Computed values

| Formula | Space group | Functional | mh* (∥ c) [m0] | b-axis hole effective mass [m0] |
|---|---|---|---|---|
| orthorhombic Ba2HfF8 | Pnma, orthorhombic | DFT-r2SCAN | 33 | 34 |